Calculated properties

compound  space group  case  method  result  measured
Mg5Pd4In4  P-1  neutral B interstitial, 26-atom cell, from the pure elements  DFT-PBEsol  E_form 2.29 eV  -
Fe8Co7Ni  I4/mmm  neutral Co vacancy (site 4 of 4), 32-atom cell, from the pure elements  MACE-MPA-0 (machine-learned potential)  E_form 1.70 eV  -
tetragonal mercury(II) sulfide (HgS)  P4₂/mnm, #136  (101) surface plane, d_slab = 14.4 Å  BLYP  ionization potential 5.59 eV  HgS (phase not stated): ionisation energy = 5.9 eV (photoelectric threshold)
tetragonal RhIrGe₄  I4₁/amd, #141  (110) surface plane, d_slab = 8.3 Å  HSE12+SOC  work function 4.70 eV  -